{"formula": "Pd₃Cu₄", "sg": "Immm, No. 71", "xc": "EAM (force field)", "remark": "doubtful: it relaxed to a cell whose proportions differ from the given one's by over 8%; without LO-TO splitting", "highest phonon wavenumber at q = 0 (without LO–TO splitting) [1/cm]": 236}
{"formula": "HfPt2Se6", "sg": "C2/m", "xc": "LDA", "theoretical E_g^dir [eV]": 0.668}
{"formula": "Sr₃Fe₂PbO₉", "sg": "P-3m1, No. 164", "xc": "r2SCAN", "average DOS within approximately ±0.4 eV of the Fermi level [states/eV per atom]": 0.098, "spin polarization near the Fermi level [%]": 78.95, "highest spin magnetic moment among all atomic sites [Bohr magnetons]": 3.433}
{"formula": "C4H12Br4FeP", "sg": "F-43m", "case": "-1% biaxial strain in the (001) plane", "xc": "HSE06+D3", "lowest Γ-point phonon frequency excluding acoustic modes (imaginary reported as negative) [1/cm]": 37.89}
{"formula": "Ca₂Hf₂S₃O₃", "sg": "Fmm2, No. 42", "xc": "GAM", "electron effective mass m* [m_e]": 0.50}
{"formula": "SrPtGa", "sg": "P2₁3, No. 198", "xc": "MACE-MPA-0 (machine-learned potential)", "lowest Γ-point phonon frequency excluding acoustic modes (imaginary reported as negative) [1/cm]": 44.66}
{"formula": "USi₃", "sg": "Pm-3m, No. 221", "case": "+1.5% biaxial strain in the (001) plane", "xc": "LDA", "average DOS within approximately ±0.2 eV of the Fermi level [states/eV per atom]": 0.823, "Fermi velocity averaged over the Fermi surface [10⁵ m/s]": 4.075}
{"formula": "Cs₂NaCoC₆N₆", "sg": "Fm-3m, No. 225", "xc": "HSE06", "cell volume per atom [Å³/atom]": 20.6}
{"formula": "MoFeIr₂", "sg": "P4/mmm, No. 123", "case": "+2.4% uniaxial strain along [001], other dimensions held", "xc": "r²SCAN+SOC", "theoretical band gap E_g [eV]": 0.00}
{"formula": "MnSn2TaO8", "sg": "Cmm2", "xc": "PBEsol", "highest spin magnetic moment among all atomic sites [Bohr magnetons]": 3.341, "E − E(Cmmm ordering) [meV/atom]": 9.946}
{"formula": "FeOI", "sg": "P2/c", "xc": "rVV10+SOC", "net magnetic moment μ [μB/atom]": 0.00}
{"formula": "TaWNiAl", "sg": "F-43m, No. 216", "xc": "rMS-RPBEl", "formation energy per atom [eV atom⁻¹]": -0.01}
{"formula": "TaW₄MoN₆", "sg": "P-6m2, No. 187", "case": "+1.5% biaxial strain in the (11-20) plane", "xc": "PBEsol", "cell volume per atom [Å³/atom]": 10.4}
{"formula": "BaSr₃O₃", "sg": "Imm2, No. 44", "xc": "SevenNet-l3i5 (machine-learned potential)", "transverse wave speed c_T in a polycrystalline solid [km s⁻¹]": 1.742, "Θ_D (elastic) [K]": 192.1}
{"formula": "Ag2CoI4", "sg": "P-42m", "case": "spins parallel", "xc": "r²SCAN+rVV10", "net magnetic moment μ [μB/atom]": 0.43}
{"formula": "Cd₃Zn₃SeTe₅", "sg": "P2/m, No. 10", "case": "at 4.5 GPa", "xc": "HSE06", "theoretical band gap E_g [eV]": 0.00}
{"formula": "GaAsS₄", "sg": "I-4, No. 82", "xc": "PBEsol", "elastic stiffness coefficient c33 [GPa]": 41.02, "elastic stiffness coefficient c44 [GPa]": 23.84, "Poisson's ratio (Voigt–Reuss–Hill average)": 0.222, "polycrystalline longitudinal sound velocity [km s⁻¹]": 3.432, "transverse wave speed c_T in a polycrystalline solid [km s⁻¹]": 2.051, "Θ_D (elastic) [K]": 236.8}
{"formula": "GaAl₅P₄N₂", "sg": "Cm, No. 8", "xc": "r2SCAN", "avg. NN distance at the N site (4 neighbors) [Å]": 2.019}
{"formula": "Hf₂ReS₃Se₃", "sg": "Cm, No. 8", "xc": "vdW-DF-C09", "theoretical band gap E_g [eV]": 0.00}
{"formula": "LiGaS₂", "sg": "Fdd2, No. 43", "xc": "PBEsol", "cell length a [Å]": 7.908, "unit-cell edge length b [Å]": 7.910, "lattice constant c [Å]": 10.28, "density ρ [g cm⁻³]": 2.908, "average nearest-neighbor distance [Å]": 2.329, "experimental value": "LiGaS2 (Pna21): density 2.94 g/cm³ (calculated X-ray density)"}
{"formula": "BaSmPt₄", "sg": "F-43m, No. 216", "xc": "MACE-MPA-0 (machine-learned potential)", "cell volume per atom [Å³/atom]": 20.7}
{"formula": "MgIn₂GeN₄", "sg": "Pmm2, No. 25", "case": "on the lattice of MgIn2SnN4", "xc": "vdW-DF3-opt1", "average DOS within approximately ±0.2 eV of the Fermi level [states/eV per atom]": 0.089}
{"formula": "AuPt₅", "sg": "C2/m, No. 12", "case": "at 16 GPa", "xc": "PBEsol", "cell volume per atom [Å³/atom]": 14.6}
{"formula": "BiInSb₂Te₆", "sg": "C2, No. 5", "case": "C2 order with 58% unlike pairs", "xc": "TM", "remark": "doubtful: it includes the strain energy of another functional's geometry", "formation energy per atom [eV atom⁻¹]": -0.08}
{"formula": "Pb₂CdSnTe₄", "sg": "Fmmm, No. 69", "xc": "r2SCAN", "cell volume per atom [Å³/atom]": 32.6}
{"formula": "Fr₄K₂ICl₅", "sg": "P-3m1, No. 164", "xc": "r2SCAN", "electron effective mass m* [m_e]": 0.43}
{"formula": "Co₂Al₃", "sg": "I4/mmm, No. 139", "xc": "WC", "cell volume per atom [Å³/atom]": 12.1}
{"formula": "FeNi2Ga", "sg": "P4/mmm", "case": "at 7.5 GPa", "xc": "PBEsol", "volumetric strain [%]": -3.460}
{"formula": "LiAg₂SbCl₆", "sg": "R3, No. 146", "xc": "SCAN", "cell volume per atom [Å³/atom]": 23.6}
{"formula": "CsMg₂Zn₂As₃", "sg": "Pmmm, No. 47", "xc": "SevenNet-l3i5 (machine-learned potential)", "modulus of rigidity (Hill average) [GPa]": 13.57, "Hill-averaged Young's modulus [GPa]": 35.13, "Poisson's ratio (Voigt–Reuss–Hill average)": 0.295, "polycrystalline longitudinal sound velocity [km s⁻¹]": 3.292, "transverse wave speed c_T in a polycrystalline solid [km s⁻¹]": 1.776, "Θ_D (elastic) [K]": 199.4}
{"formula": "Na₂ZrSeO₆", "sg": "R-3, No. 148", "xc": "MACE-MPA-0 (machine-learned potential)", "remark": "without LO-TO splitting", "highest phonon wavenumber at q = 0 (without LO–TO splitting) [1/cm]": 731}
{"formula": "SnMoS₄", "case": "two-dimensional structure, +1.6% biaxial strain in its plane", "xc": "HSE06", "theoretical E_g^dir [eV]": 0.371}